CrPt12Pd3 (space group P4/mmm, #123) | DFT (PBEsol) | formation energy from the elements: -0.09 eV atom⁻¹
In2GaP2Sb (010) surface (space group Imm2, #44), film thickness 18.8 Å | DFT (PBEsol) | surface energy γ: 0.70 J m⁻²